Formula & Symmetry & Case & Method & Remark & Result \\
\hline
Zn$_{2}$HgCdTe$_{4}$ & P-4m2 & - & HSE & - & calculated direct gap E$_{g}$,dir 1.273 eV \\
W$_{2}$O$_{2}$I$_{3}$Br$_{5}$ & P1 & - & r2SCAN+rVV10 & - & ⟨d$_{NN}$⟩ for I 2.679 Å \\
HfZrCu2 & P4mm & - & GGA-PBEsol & - & lowest optical-branch frequency at the BZ center (negative for an imaginary mode) 125.7 cm^-1 \\
TiPtZn & P-3m1 & - & GGA-PBEsol & without LO-TO splitting & highest optical phonon frequency at Γ 278 cm^-1 \\
CoTiSi & P4/nmm & pressure: 5 GPa & HSE & - & volume 12.6 Å³/atom \\
TaMo2SiC4 & P3m1 & - & r2SCAN+SOC & - & volume 12.5 Å³/atom \\
NbTaAsP & Pc & - & PBEsol+DMFT & - & calculated E$_{g}$ 0.00 eV \\
NiRuHf$_{2}$ & P4/mmm & - & GGA-PBEsol & without LO-TO splitting & highest optical phonon frequency at Γ 187 cm^-1 \\
ordered AlAs$_{0.5}$Sb$_{0.5}$ & Pmn2$_{1}$ & - & DFT-LDA & doubtful: it includes the strain energy of another functional's geometry & ΔH$_{f}$ -0.27 eV/atom \\
GaIr$_{2}$W & P4/mmm & keeping the TaIr$_{2}$Ga lattice & HSE & - & calculated E$_{g}$ 0.00 eV \\
Al$_{3}$As$_{2}$Sb & I-4m2 & - & PET-OMAD-S (machine-learned potential) & - & lowest optical-branch frequency at the BZ center (negative for an imaginary mode) 69.18 cm^-1; mean κ$_{lat}$ (T = 300 K) 31.72 W/m-K; κ$_{L}$ (⊥ c, 300 K) 35.91 W/m-K; isotropic average of the lattice thermal conductivity tensor at 300 K in the absence of isotopic disorder 32.08 W/m-K \\
Cd2HgZnSe4 & R3m & - & HSE & - & calculated direct gap E$_{g}$,dir 1.000 eV \\